Simulation summary

Calculations on H diffusion along the (21-31) twin boundary in hcp Ru with DFT-r2SCAN (remark: this method missed its lab check) yield an activation energy including any defect formation (along [-12-1-3]) of 0.20 eV, an activation energy including any defect formation (in the plane, perpendicular to [-12-1-3]) of 0.69 eV, an activation energy in the easiest direction minus the bulk's of -0.32 eV and an activation energy in the easiest direction minus the bulk's, plus the segregation energy of -0.74 eV. Calculations on Mn diffusion along the Σ27 (115)[1-10] symmetric tilt grain boundary in fcc Cu with DFT-PBEsol (remark: the same calculation in r2SCAN missed its lab check) yield an activation energy including any defect formation (along [1-10]) of 1.72 eV and an activation energy including any defect formation (along [55-2]) of 1.89 eV. With DFT-r2SCAN, we obtain for Al diffusion along the coincidence interface of Rh(111) with Si-terminated 3C-SiC(111) (matched at 4:3 surface cells, rotated by 30°, SiC strained by 0.7% and 0.7%) (remark: this method missed its lab check; an idealized interface) an activation energy including any defect formation (along [-101]) of 2.97 eV, an activation energy including any defect formation (along [1-21]) of 2.97 eV, an activation energy in the easiest direction minus the bulk's of -0.49 eV and an activation energy in the easiest direction minus the bulk's, plus the segregation energy of -0.57 eV. With DFT-PBEsol, we obtain for Nb grain-boundary diffusion in fcc Rh along the Σ5 (210)[001] symmetric tilt boundary (remark: the same calculation in r2SCAN missed its lab check) an activation energy including any defect formation (along [001]) of 2.33 eV, an activation energy including any defect formation (along [1-20]) of 2.65 eV, an activation energy in the easiest direction minus the bulk's of -1.70 eV and an activation energy in the easiest direction minus the bulk's, plus the segregation energy of -1.87 eV. With DFT-r2SCAN, we obtain for S atom migration along the coincidence-matched Cu(111)/TiN(111) heterointerface with N-terminated TiN (matched at 4:3 surface cells, rotated by 30°, TiN strained by -2.4% and -2.4%) (remark: this method missed its lab check; an idealized interface) an activation energy including any defect formation (along [-101]) of 0.61 eV, an activation energy including any defect formation (along [1-21]) of 0.61 eV, an activation energy in the easiest direction minus the bulk's of -0.87 eV and an activation energy in the easiest direction minus the bulk's, plus the segregation energy of -0.99 eV. With DFT-PBEsol, we obtain for S diffusion along the Σ5 (310)[001] symmetric tilt grain boundary in fcc Au (remark: the same calculation in r2SCAN missed its lab check) an activation energy including any defect formation (along [001]) of 0.74 eV. Calculations on Mg grain-boundary diffusion in fcc Al along the Σ5 (210)[001] symmetric tilt boundary with DFT-PBEsol (remark: the same calculation in r2SCAN missed its lab check) yield an activation energy including any defect formation (along [001]) of 1.02 eV, an activation energy including any defect formation (along [1-20]) of 1.19 eV, an activation energy in the easiest direction minus the bulk's of -0.31 eV and an activation energy in the easiest direction minus the bulk's, plus the segregation energy of -0.65 eV. Calculations on Mn diffusion along the coincidence interface of Ru(0001) with β-Si3N4(0001) (matched at 25:3 surface cells, rotated by 30°, Si3N4 strained by 2.6% and 2.6%) with RPBE (remark: the same calculation in r2SCAN missed its lab check; an idealized interface) yield an activation energy including any defect formation (along [2-1-10]) of 2.93 eV, an activation energy including any defect formation (along [01-10]) of 2.93 eV, an activation energy in the easiest direction minus the bulk's of -1.71 eV and an activation energy in the easiest direction minus the bulk's, plus the segregation energy of -2.26 eV. Calculations on B diffusion along the coincidence interface of Ir(111) with Si-terminated 3C-SiC(111) (matched at 4:3 surface cells, rotated by 30°, SiC strained by 1.9% and 1.9%) with DFT-r2SCAN (remark: this method missed its lab check; an idealized interface) yield an activation energy including any defect formation (along [-101]) of 2.16 eV, an activation energy including any defect formation (along [1-21]) of 2.16 eV, an activation energy in the easiest direction minus the bulk's of -0.24 eV and an activation energy in the easiest direction minus the bulk's, plus the segregation energy of -1.44 eV. Calculations on F diffusion along the Σ3 (110) twist grain boundary in bcc Mo with DFT-PBEsol (remark: the same calculation in r2SCAN missed its lab check) yield an activation energy including any defect formation (along [1-12]) of 0.64 eV, an activation energy including any defect formation (along [1-1-1]) of 0.71 eV, an activation energy in the easiest direction minus the bulk's of -0.02 eV and an activation energy in the easiest direction minus the bulk's, plus the segregation energy of -0.71 eV.